First-principles data

DFT (PBEsol) run on HgPbO3 in #155, (0001) in-plane biaxial strain of -1% finished: volume per atom = 14.7 Å³ per atom